First-principles data

| Crystal | Space group | Case | Method | Remark | Result |
|---|---|---|---|---|---|
| BeSnN$_{2}$ | I$\bar{4}$2d, #122 | temperature: 300 | Boltzmann equation in PET-MAD, on a structure that the potential relaxed and DFT didn't | - | mean lattice thermal conductivity at 300 K by the Boltzmann equation in a learned potential 24.41 W/(m K); lattice thermal conductivity in its best direction at 300 K by the Boltzmann equation in a learned potential 25.32 W/(m K); lattice thermal conductivity in its worst direction at 300 K by the Boltzmann equation in a learned potential 22.59 W/(m K); ratio of the best direction's lattice thermal conductivity to the worst's at 300 K by the Boltzmann equation in a learned potential 1.12; mean lattice thermal conductivity with one isotope of each element at 300 K by the Boltzmann equation in a learned potential 27.01 W/(m K); mean width of the phonons, as a share of their frequency, at 300 K by the Boltzmann equation in a learned potential 0.49 % |
| MnAlAsSe | Pmm2, #25 | - | r2SCAN meta-GGA | - | largest atomic moment 4.24 μB; magnetisation 0.00 T; lead of parallel spins over the best other order -123 meV per magnetic atom |
| BiTeF(01$\bar{1}$5) | R$\bar{3}$m, #166 | - | r2SCAN meta-GGA | - | surface energy 0.29 J/m² |
| Na$_{3}$LiBe$_{2}$F$_{8}$ | P2$_{1}$/c, #14 | - | r2SCAN meta-GGA | without LO-TO splitting | top optical phonon 921 cm⁻¹ |
| spinel CdIn$_{2}$Se$_{4}$ | Fd$\bar{3}$m, #227 | temperature: 600, bands: hse06, carriers: holes, doping: 19 | phonons at Γ and the response to a field (r2SCAN+rVV10) | - | static permittivity, as AMSET was given it 14.2; polar phonon's effective energy 26 meV |
| Li6Zn5Mo11N22 | P3m1 | - | r2SCAN+rVV10 | - | bulk modulus 200 GPa |
| Ni3SiH | R-3c | - | r2SCAN meta-GGA | - | density 7.70 g/cm³; energy above competing phases 46 meV/atom; cohesive energy 4.50 eV/atom; states at Fermi level 0.67 per eV per atom |
| Y4Sb3Te5 | P-42m | - | r2SCAN+rVV10 | - | volume 28.2 Å³ per atom |
| TaGeSi(103) | I4mm, #107 | - | r2SCAN meta-GGA | - | surface energy 1.81 J/m² |
| ScNiC2 | P4/nmm | wavelength: 633, thickness: 10 | r2SCAN meta-GGA | - | least plasma energy over polarisations 3.93 eV; ratio of the second-greatest to the greatest of the three principal plasma energies 0.99; reflectance at 633 nm 49 %; plasmonic quality −ε1/ε2 at 633 nm 0.05; lightness L* 73; redness a* 2 |
| FeB$_{2}$O$_{4}$ | I$\bar{4}$2d, #122 | - | r2SCAN+U | - | volume 9.4 Å³ per atom |
| Rb$_{4}$NaLu$_{3}$Ta$_{2}$O$_{12}$ | C2, #5 | - | r2SCANh, of the electrons alone, at long wavelengths | - | birefringence 0.152; refractive index 1.775 |
| SrNiH$_{3}$ | P6$_{3}$/mmc, #194 | - | r2SCAN meta-GGA | - | least plasma energy over polarisations 2.45 eV; ratio of the second-greatest to the greatest of the three principal plasma energies 0.61; share of sunlight that a flat surface absorbs 56 %; transmittance of daylight through a film 10 nm thick 69 %; plasmonic quality −ε1/ε2 at 633 nm 0.00; reflectance at 633 nm 13 % |
| Y$_{3}$CO | C2, #5 | - | r2SCAN meta-GGA | - | density 5.20 g/cm³; cohesive energy 6.11 eV/atom; states at Fermi level 0.408 per eV per atom |
| ScMo$_{2}$C$_{2}$H | P$\bar{3}$m1, #164 | - | r2SCAN meta-GGA | - | volume 10.3 Å³ per atom |
| 1T-RhTe$_{2}$ | P$\bar{3}$m1, #164 | spin-orbit: if heavy | Eliashberg theory (on r2SCAN's linear response, with PBEsol's spin-orbit correction) | - | superconducting temperature by isotropic Eliashberg theory in r2SCAN, with any correction for spin-orbit coupling 2.9 K; superconducting temperature by anisotropic Eliashberg theory in r2SCAN, with any correction for spin-orbit coupling 3.0 K; electron-phonon coupling λ in r2SCAN, with any correction for spin-orbit coupling 0.74; logarithmic mean energy of the phonons that couple in r2SCAN, with any correction for spin-orbit coupling 8.9 meV; Sommerfeld coefficient γ in r2SCAN, with any correction for spin-orbit coupling 7.04 mJ/(mol K²); London penetration depth without defects in r2SCAN, with any correction for spin-orbit coupling 56 nm |